monoclinic Ga$_3$Al$_3$N$_5$As (space group Cm) / DFT-PBE / volume: 12.8 Å³/atom